SevenNet-l3i5 (machine-learned potential) gives TaZrC2 (P-6m2, hexagonal) a cell volume per atom of 12.7 Å³/atom. PW91 predicts that Ca3GeAs (Pm-3m, cubic) has a cell volume per atom of 33.0 Å³/atom.